Al$_3$AgIrCo (I4/mmm) was studied in vdW-DF3-opt1, where its electronic density of states near the Fermi level (within about 0.4 eV) equals 0.379 states/eV per atom.
Zn$_3$Ni$_7$ (C2/m) (spins antiparallel between neighbouring (010) planes) was studied in MS1 (remark: doubtful: a label or description may not fit the structure that was computed), where its electronic density of states near the Fermi level (within about 0.4 eV) equals 0.705 states/eV per atom and its max. atomic spin moment m$_s$ equals 0.491 Bohr magnetons.
Within DFT-r2SCAN, Pb3ZrTiRuO9 (Amm2) is found to have an electronic density of states near the Fermi level (within about 0.4 eV) of 0.120 states/eV per atom, a spin polarization near the Fermi level of -92.10 % and a max. atomic spin moment m$_s$ of 1.214 Bohr magnetons.
NbCu2CoAl2 (Pmma) (+2% uniaxial strain along [010]) was studied in DFT-HSE06, where its electronic density of states near the Fermi level (within about 0.4 eV) equals 0.369 states/eV per atom, its E$_{strain}$ equals 1.253 meV per atom and its stress along the uniaxial loading direction (positive for tension) equals 1.288 GPa.
Within HSE12s, Pb$_5$Ir$_2$ (C2/c) (in the unit cell of Ir$_2$In$_5$) is found to have an electronic density of states near the Fermi level (within about 0.4 eV) of 0.435 states/eV per atom.
Within DFT-PBEsol, Ba4Zn6TlCdSn8 (I-42m) is found to have an electronic density of states near the Fermi level (within about 0.4 eV) of 0.280 states/eV per atom.
titanium aluminum carbide 312 MAX phase (sheared by +1.5% between the [1$\bar{1}$00] and [0001] axes) was studied in DFT-HSE06, where its electronic density of states near the Fermi level (within about 0.4 eV) equals 0.225 states/eV per atom, its E$_{strain}$ equals 1.224 meV per atom and its shear stress equals 2.075 GPa.
Within OFR2, ordered Ta$_{1.5}$Nb$_{0.5}$Ru (Pm) is found to have an electronic density of states near the Fermi level (within about 0.4 eV) of 0.819 states/eV per atom.